Compound & Case & Theory & Remark & Result \\
\hline
pristine Cu(111) & reaction [C6H5O]* + HfCl4 → Cl* + [C6H5O]HfCl3 at a full inhibitor layer of phenol (bound by phenol → C6H5O* + ½ H2; 4.7 per nm²), 1.48 nm² cell & r2SCAN+rVV10 & not checked against measurements & reaction energy from the separated reactants to the adsorbed products -1.13 eV; E(separated products) − E(separated reactants) -0.29 eV \\
bare Ru(0001) & tricarbonyl(2,3-dimethylbutadiene)ruthenium adsorbed on a full inhibitor layer of butanethiol (bound by BuSH → C4H9S* + ½ H2; 5.7 per nm²), less one molecule per cell,, 1.57 nm² cell & rev-vdW-DF2//r2SCAN+rVV10 & not checked against measurements & adsorption energy of the intact molecule, negative when bound -0.53 eV \\